First-principles data

Q: What does HSE06 give for a neutral As antisite on the In site (AsIn) (site 6 of 7) in In₇GaP₃As₅ in P1, No. 1 (calculated in a cell of 32 atoms)?
A: The calculated largest eigenvalue gap in the neighborhood of the Fermi level is 0.254 eV and the calculated energy separation between the highest filled and lowest empty states is 0.254 eV.

Task: estimate the rMS-RPBEl result for C-site P (PC) in LaCO in C2/m, No. 12 (1 of 8 replaced).
Answer: calculated largest eigenvalue gap in the neighborhood of the Fermi level 1.528 eV and calculated energy separation between the highest filled and lowest empty states 0.414 eV

Task: estimate the DD-RSH-CAM result for a neutral Mn-site vacancy (VMn) in RbCuMnTe₂ in Imm2, No. 44 (calculated in a cell of 30 atoms).
Answer: calculated largest eigenvalue gap in the neighborhood of the Fermi level 2.013 eV, calculated energy separation between the highest filled and lowest empty states 0.000 eV, total spin moment per cell 3 μ_B and largest atomic spin magnetic moment 4.558 μ_B

When undoped Hf3N4 (cubic (c-Hf3N4), I-43d) is measured, the band gap is 1.8 eV.
Task: estimate the HSE06 result for Hf-site Pd (PdHf) in cubic hafnium(IV) nitride (x_Pd = 16.7%) (remark: doubtful).
Answer: calculated largest eigenvalue gap in the neighborhood of the Fermi level 0.781 eV

Q: What does SCAN0 give for a neutral Sc-site vacancy (VSc) in ScZn₂SbO₆ in R3, No. 146 (calculated in a cell of 40 atoms)?
A: The calculated largest eigenvalue gap in the neighborhood of the Fermi level is 2.861 eV, the calculated energy separation between the highest filled and lowest empty states is 1.306 eV, the total spin moment per cell is 3 μ_B and the largest atomic spin magnetic moment is 0.533 μ_B.

Task: estimate the B1WC result for Si-site Ir (IrSi) in Si₂CN₄ in Aea2, No. 41 (x_Ir = 25%).
Answer: calculated largest eigenvalue gap in the neighborhood of the Fermi level 2.015 eV, calculated energy separation between the highest filled and lowest empty states 1.163 eV, total spin moment per cell 1 μ_B and largest atomic spin magnetic moment 0.515 μ_B

Task: estimate the HSE06 result for Te-site Sb (SbTe) in ScTlTe₂ in R3̄m, No. 166 (1 of 14 replaced).
Answer: calculated largest eigenvalue gap in the neighborhood of the Fermi level 0.364 eV and calculated energy separation between the highest filled and lowest empty states 0.000 eV

Q: What does HSE06+D3(BJ) give for Sb substituting for Se (next to 2 Hf and 1 Ti) in Hf3TiS5Se3 in Cm (1 in 9)?
A: The calculated largest eigenvalue gap in the neighborhood of the Fermi level is 0.422 eV and the calculated energy separation between the highest filled and lowest empty states is 0.000 eV.